Calculated properties

- SiO2 on the polar faces of 4H-SiC (model 4), C atom (bonded to 1 H at 1.08 Å and 2 C at 1.27 to 1.52 Å; 1.1 Å from the defect's centre; 0.3 Å into the 4H-SiC from the interface at the Si face (0001) of 4H-SiC) at a regular C-C bond with added O (charge +2; 0.9 Å into the 4H-SiC from the interface at the Si face (0001) of 4H-SiC) in a stack: HSE06 hybrid DFT (remark: one small model of the interface; atoms move off their sites; the passivant doesn't stay bonded at the defect; a bond of the stack has broken; the named bond stays whole, and another breaks) q_C (IAO, ground state) -0.21 e